First-principles data

At the ωB97M-V//ωB97X-D3(BJ) level, gaseous LaCp2(SH) (name: bis(cyclopentadienyl)(sulfanyl)lanthanum) shows a lanthanum 5d content of the orbital containing the added electron in the relaxed negative ion of 48 %, a lanthanum 6s content of the orbital containing the added electron in the relaxed negative ion of 27 %, a carbon 2p content of the orbital containing the added electron in the relaxed negative ion of 8 %, an added-electron orbital character not attributable to occupied free-atom shells (geometry-optimized anion) of 16 % and an rms radius of the added electron's orbital at the anion equilibrium geometry of 2.7 Å.